Computed values

formula & system & method & remark & adsorption energy for molecular (undissociated) adsorption, negative if favorable [eV] \\
\hline
NH2-terminated α-cristobalite SiO2(101) (4.9 NH2/nm²) & methoxo(methyl)bis(methylcyclopentadienyl)hafnium adsorbed, 1.63 nm² supercell & rev-vdW-DF2//r2SCAN+rVV10 & not checked against measurements; the slab has a lower form; the surface is metastable, as it has a lower form & -0.82 \\
bare (100) face of TiN & H2 adsorbed on a full inhibitor layer of trichloro(propyl)silane (bound by Si(nPr)Cl3 → SiC3H7Cl2* + Cl*; 1.7 per nm²), 1.78 nm² supercell & rev-vdW-DF2//r2SCAN+rVV10 & r2SCAN+rVV10 missed its lab check on layers' densities and losses & -0.27 \\
clean W(110) & tris(dimethylamino)silane adsorbed on a full inhibitor layer of butanethiol (bound by BuSH → C4H9S* + ½ H2; 6.1 per nm²), less one molecule per cell,, 1.48 nm² supercell & r2SCAN+rVV10 & not checked against measurements; the reference layer relaxed to a lower form & -0.53 \\
amorphous HfO2 surface with an OH density of 6.7 nm⁻² & H2O adsorbed on a full inhibitor layer of HCOOH (bound by HCOOH + OH* → CHO2* + H2O; 6.7 per nm²), 1.19 nm² supercell & r2SCAN+rVV10 & this method missed its lab check on layers' densities and losses; one patch of a glass that a learned potential made & -0.79 \\